Simulation summary

At the r2SCAN+rVV10 level, InSbS₂ (Cm, #8) shows an atomic volume of 25.6 Å3/atom. According to MACE-MPA-0 (machine-learned potential), fluorite-type NiSi₂ has a polycrystalline shear modulus in the Voigt-Reuss-Hill approximation of 49.87 GPa, a Hill-averaged Young's modulus of 135.8 GPa, a stiffness matrix element C11 of 219.7 GPa, a stiffness matrix element C12 of 135.8 GPa, a stiffness matrix element C44 of 56.01 GPa and a polycrystalline Poisson's ratio ν (Hill average) of 0.362. At the r2SCAN level, BaAu₂SnSb (I4̄m2, #119) shows a density of states N(E) averaged over approximately E_F ± 0.4 eV of 0.384 states/eV per atom. At the v2-sregTM level, the Mo₃IrPt₂(1 0 0) surface (P2/m, #10) (9.7 Å film) shows a density of states N(E) averaged over approximately E_F ± 0.2 eV of 0.807 states/eV per atom. According to PBEsol+DMFT, MnFeHfSi₂ (I4̄m2, #119) has a largest screened d-shell local moment in the paramagnetic phase of 2.006 μB and a highest instantaneous on-site magnetic moment of the d electrons of 2.561 μB. At the LDA level, Pb incorporated on the Al sublattice (Pb_Al) in Ag₃Al (C2/m, #12) (1 in 8) shows a density of states N(E) averaged over approximately E_F ± 0.4 eV of 0.291 states/eV per atom. At the HSE06 level, the YScO₃(101̄1) surface (R3̄, #148) (9.1 Å film) shows a nearest-neighbor distance averaged over all atoms of 2.045 Å, a separation of the film's two opposite outermost atomic planes of 8.467 Å and a shortest nearest-neighbor distance of 1.936 Å. According to rVV10, Re incorporated on the Mo sublattice (Re_Mo) (site 3 of 4) in ordered W₀.₂Mo₀.₈S₁.₆Se₀.₄ (Cm, #8) (1 in 12) (remark: doubtful: it relaxed to a cell whose proportions differ from the given one's by over 8%) has a cell spin magnetic moment of 0.434 μB and a largest atomic spin magnetic moment of 0.157 μB. According to PET-OMat-S (machine-learned potential), a neutral Cl vacancy in MnN4H8Cl2 (C2/m) (45-atom cell, from the pure elements) has a formation energy of 3.04 eV. According to HSE06, LaGe₂NbO₈ (I4̄, #82) has a calculated largest spacing between adjacent energy levels near the Fermi level of 4.120 eV and a calculated E_gap (HOMO-LUMO) of 4.120 eV. At the PBEsol level, a neutral interstitial H atom (Hᵢ) in Zn₂SnSi₂O₈ (C2/m, #12) (26-atom cell, from the pure elements) shows a formation energy of 0.58 eV. According to PET-OMat-S (machine-learned potential), Li₃PSe₄ (Pmn2₁, #31) has an atomic volume of 23.7 Å3/atom. At the PBEsol level, a neutral Rh-on-Pt antisite defect (Rh_Pt) in MoRhPt (I4mm, #107) (27-atom cell) shows a density of states N(E) averaged over approximately E_F ± 0.4 eV of 0.767 states/eV per atom. At the PBEsol level, CaTi₂In₃Ga (Fmm2, #42) shows a longitudinal wave speed c_L in a polycrystal of 4.680 km s⁻¹, a S-wave velocity of the polycrystalline material of 2.671 km s⁻¹ and a Debye temperature derived from elastic moduli of 323.2 K. According to r2SCAN-L, a neutral N interstitial in Ti5In3 (P63/mcm) (32-atom cell, In-rich) (remark: doubtful: it includes the strain energy of another functional's geometry) has a formation energy of -4.25 eV. At the r2SCAN+SOC level, a neutral missing Ca atom (v_Ca) in ordered Sr₁.₅Ca₀.₅Zn (P4/mmm, #123) (24-atom cell) shows a density of states N(E) averaged over approximately E_F ± 0.4 eV of 0.848 states/eV per atom.